Computed values

crystal; space group; theory; result
Cu2NiCo2La; Cccm; PBEsol; net magnetic moment 0.36 μB/atom
Be2SSe; I-42d; PBEsol; volume 15.5 Å³/atom